Calculated properties

H5NCl2 (No. 44)
functional: mTASK
CBM effective mass: 0.72 m₀

Ag4I3Br (No. 121)
functional: r2SCAN+D3(BJ)
CBM effective mass: 0.21 m₀

CdMgAsO4F (No. 15)
functional: r2SCAN+D3(BJ)-ATM
CBM effective mass: 0.36 m₀

CsRbCaThSe4 (No. 10)
functional: r2SCAN+rVV10
CBM effective mass: 0.65 m₀

CsScSeTe (No. 160)
functional: DFT (PBEsol)
CBM effective mass: 0.57 m₀

magnesium hafnate (No. 148)
functional: HLE17
remark: doubtful
CBM effective mass: 2.54 m₀

SrPbTeO6 (No. 149)
functional: DFT (PBEsol)
CBM effective mass: 0.41 m₀

In2NbVO8 (No. 3)
functional: DFT (PBEsol)
CBM effective mass: 2.19 m₀

MgAl2Se4 (No. 121)
functional: r2SCAN+D3(BJ)
CBM effective mass: 0.22 m₀

HgAlAsSe (No. 160)
functional: DFT (PBEsol)
remark: doubtful: the gap is so narrow that the bands may be inverted
CBM effective mass: 0.03 m₀

Ag2SnF6 (P-31m)
functional: AM05
CBM effective mass: 0.46 m₀

K2CaGe2S4 (No. 12)
functional: AM05
CBM effective mass: 0.37 m₀

KSePS (Cc)
functional: HSE06 hybrid DFT
CBM effective mass: 1.12 m₀

Ga5P3Se3 (No. 25)
functional: r2SCAN meta-GGA
CBM effective mass: 0.22 m₀

CsLiCdO2 (No. 156)
functional: r2SCAN meta-GGA
CBM effective mass: 0.32 m₀

TiSn3C4 (No. 156)
functional: rSCAN
CBM effective mass: 0.67 m₀

LiNb3O8 (C2/c)
functional: DFT (PBEsol)
CBM effective mass: 1.41 m₀

FrKF2 (R-3m)
functional: r2SCAN meta-GGA
CBM effective mass: 0.39 m₀

Mg3Zn3S2Se2Te2 (No. 1)
functional: r2SCAN+D4
CBM effective mass: 0.20 m₀

CaMgS2 (No. 123)
functional: MN12-L
CBM effective mass: 0.43 m₀

Pb5SnTe6 (No. 12)
functional: SCAN
remark: doubtful
CBM effective mass: 0.13 m₀

CsAgCdO2 (No. 12)
functional: DFT (PBEsol)
CBM effective mass: 0.39 m₀

ZnTlInSnP4 (No. 82)
functional: DFT (PBEsol)
remark: doubtful: the gap is so narrow that the bands may be inverted
CBM effective mass: 0.03 m₀

Na2MgCdAs2 (No. 115)
functional: PBEsol+D3(BJ)
CBM effective mass: 0.05 m₀